Simulation summary

Zr3Cu2 (I4/mmm); PBEsol; incompressibility 117 GPa
InGaI6 (C2); rVV10; incompressibility 16 GPa
hexagonal-diamond Ge (P63/mmc); PET-OMAD-S (machine-learned potential); incompressibility 60 GPa [experimental value: Ge (Fd-3m): bulk modulus 77 GPa (experimental reference value)]
VTi2Se4Te2 (C2/m); rVV10; incompressibility 36 GPa
Ir2CuAl4 (R-3m); HSE06; incompressibility 172 GPa
TiNbN (P4/nmm); HSE06; incompressibility 241 GPa
Ga2CO (I-42d); PBEsol; incompressibility 151 GPa
WNb2C2Si (P63/mmc); HSE06; incompressibility 265 GPa
CrSn2 (P6222); PBEsol (remark: not the ground state); incompressibility 65 GPa
CuHg2GaS4 (I-4); PET-OMat-S (machine-learned potential); incompressibility 60 GPa
SnGe4Se2Te3 (Cm); PBEsol; incompressibility 43 GPa
SrPdO3 (P63mc); PET-MAD-S 1.6 (machine-learned potential); incompressibility 75 GPa
La3ScS (Pm-3m); HSE06; incompressibility 50 GPa
TiNbMo4 (P-3m1); PET-OMat-S (machine-learned potential); incompressibility 211 GPa
ScHfN2 (R-3m); PBEsol; incompressibility 245 GPa
TiSiO4 (P2/c); PET-OMat-S (machine-learned potential); incompressibility 245 GPa
SrMgSn2Al (I-4m2); PBEsol; incompressibility 44 GPa
TaGeAs (I4mm); HSE06; incompressibility 159 GPa
HfMoSn (I4/mmm); PET-MAD-S 1.6 (machine-learned potential) (remark: doubtful: the cell is unstable against strain in DFT); incompressibility 115 GPa
CsTaO3 (R-3); MACE-MPA-0 (machine-learned potential); incompressibility 48 GPa
TiRh4Al3 (I4/mmm); MACE-MPA-0 (machine-learned potential); incompressibility 203 GPa
TaS4 (P4/mcc); PET-OMAD-S (machine-learned potential); incompressibility 64 GPa
YTiB4 (P6/mmm); PET-OMat-S (machine-learned potential); incompressibility 191 GPa
ordered Mg0.25Hg0.75Se (P-43m); PET-OMAD-S (machine-learned potential); incompressibility 49 GPa
Cr3Co4Zn (R-3m); MACE-MPA-0 (machine-learned potential); incompressibility 165 GPa
AlAsSnSe (P3m1); optB88-vdW; incompressibility 30 GPa
Mg4Mn4Si3Ge (I4mm); SevenNet-0 (machine-learned potential) (remark: not the ground state); incompressibility 74 GPa
BAl3P3As (Pmm2); PET-OMat-S (machine-learned potential); incompressibility 90 GPa
CaPd2SiAs (I4mm); PBEsol; incompressibility 111 GPa
Ca2LaAgF8 (I4/mmm); PET-MAD-S 1.6 (machine-learned potential); incompressibility 78 GPa
LuScV2O8 (I-4); r²SCAN; incompressibility 170 GPa
Hg4S2SeTe (P-4m2); PET-MAD-S 1.6 (machine-learned potential); incompressibility 48 GPa